Calculated properties

CrCu7 in #225, vanadium dopant on a chromium site, 1 in 4 by PBEsol → ΔE_sub 0.01 eV
Sn4PtS8Se2 in #156, bismuth dopant on a selenium site (next to 3 Pt), 1 in 6 by rVV10 → ΔE_sub 0.63 eV
ordered In0.25Ga0.25Al0.5Sb in #38, zinc dopant on a gallium site (site 2 of 2), 1 in 4 by r2SCAN+SOC (remark: doubtful: it includes the strain energy of another functional's geometry) → ΔE_sub 0.44 eV
HfNb4MoN6 in R3, O substituting for N (site 1 of 2), 1 in 24 by HSE06 (remark: doubtful: it includes the strain energy of another functional's geometry) → ΔE_sub -0.95 eV
Hf2MnIr in #123, nickel dopant on an iridium site, 1 in 8 by PBEsol → ΔE_sub 0.93 eV
Be12Au in #139, silver dopant on a gold site, 1 in 4 by r2SCAN → ΔE_sub 0.47 eV
D019 Ti3Sn in #194, gallium dopant on a tin site, 1 in 6 by WC (remark: doubtful: it includes the strain energy of another functional's geometry) → ΔE_sub 0.10 eV
Mo3VTe8 in P-6m2, Sb substituting for Te (site 3 of 4), 1 in 24 by r2SCAN+rVV10 → ΔE_sub 1.17 eV
Os2B3 in P63/mmc, Ag substituting for Os, 1 in 16 by PBEsol (remark: doubtful) → ΔE_sub 3.79 eV
RbK2LaBr6 in #146, barium dopant on a lanthanum site, 1 in 4 by SevenNet-l3i5+D3(BJ) (machine-learned potential) → ΔE_sub 0.86 eV
GeS2 (germanium disulphide) in #137, bismuth dopant on a germanium site, 1 in 8 by rVV10 → ΔE_sub 1.45 eV
Ba2CuZn in P63/mmc, Cd substituting for Cu, 1 in 8 by PBEsol (remark: doubtful) → ΔE_sub -0.12 eV
BaYF5 in #15, europium dopant on an yttrium site, 1 in 4 by r2SCAN → ΔE_sub 1.97 eV
MgHg3Se2Te2 in Cmm2, As substituting for Se, 1 in 8 by LDA (remark: doubtful: it includes the strain energy of another functional's geometry) → ΔE_sub 1.32 eV
NbSn3S8 in P3m1, Sb substituting for S (site 3 of 8), 1 in 24 by r2SCAN+D3(BJ) (remark: doubtful: the cells may differ in a second way, such as a distortion that only some of them made, so their differences needn't come from the stated change) → ΔE_sub 2.56 eV
Cu3Au-type VIr3, magnesium dopant on a vanadium site, 1 in 8 by PET-OMat-S (machine-learned potential) → ΔE_sub 0.83 eV
Zr4PtAg in P4/mmm, Al substituting for Pt, 1 in 4 by PBEsol → ΔE_sub 1.80 eV
Ni3Sb2As2 in #14, silver dopant on a nickel site (8-fold site), 1 in 12 by LDA (remark: doubtful: it includes the strain energy of another functional's geometry) → ΔE_sub 1.43 eV
CsGaS3 in #14, germanium dopant on a gallium site, 1 in 8 by LDA (remark: doubtful: it includes the strain energy of another functional's geometry) → ΔE_sub 1.99 eV
ScRh4 in C2/m, Lu substituting for Sc, 1 in 6 by mBEEF (remark: doubtful: it includes the strain energy of another functional's geometry) → ΔE_sub 0.45 eV
PdNiGa in #129, aluminum dopant on a gallium site, 1 in 8 by PBEsol → ΔE_sub -0.37 eV
Hf5Si4 in #92, titanium dopant on a hafnium site (6-fold site), 1 in 20 by r2SCAN → ΔE_sub -0.13 eV
ZrGeO4 in I41/a, Zn substituting for Zr, 1 in 8 by MS1 (remark: doubtful: it includes the strain energy of another functional's geometry) → ΔE_sub 11.51 eV
SrMg2Rh in Cmcm, In substituting for Mg, 1 in 16 by r2SCAN → ΔE_sub -0.64 eV
WAlO4 in #65, potassium dopant on a tungsten site, 1 in 4 by rMS-RPBEl (remark: doubtful: it includes the strain energy of another functional's geometry) → ΔE_sub 4.41 eV
Pb6Se5Te in #47, arsenic dopant on a selenium site (site 2 of 3), 1 in 20 by HSE06 (remark: doubtful: differences from other cells or methods may come from unequal k-meshes, smearings or other settings) → ΔE_sub 1.88 eV
Na2ZnSn2S6 in #43, antimony dopant on a tin site, 1 in 8 by PBEsol (remark: doubtful: the cell, or its vacuum, may be too small for this result) → ΔE_sub 1.26 eV
Ti5V3C2N2 in Cm, O substituting for C (next to 3 Ti and 3 V), 1 in 4 by r2SCAN → ΔE_sub -2.73 eV
Mo4Se5Te3 in P1, I substituting for Te (site 1 of 3), 1 in 6 by r2SCAN+D3(BJ) → ΔE_sub 0.88 eV
TaNb5C6 in #164, silicon dopant on a carbon site (site 3 of 3), 1 in 24 by PBEsol → ΔE_sub 2.95 eV
rock-salt titanium(III) nitride in #225, palladium dopant on a titanium site, 1 in 27 by PBEsol → ΔE_sub 6.37 eV
β-InSe in P63/mmc, Ga substituting for In, 1 in 16 by PET-OMat-S+D3(BJ) (machine-learned potential) → ΔE_sub -0.03 eV